First-principles data

Crystal & Space group & Functional & Result \\
\hline
In3Ga2N4As & R3m & PET-OMAD-S (machine-learned potential) & volume 16 Å³ per atom \\
CaRuRhP2 & I-4m2 & SevenNet-l3i5 (machine-learned potential) & lowest optical phonon at the zone centre (negative if imaginary) 136.4 cm⁻¹ \\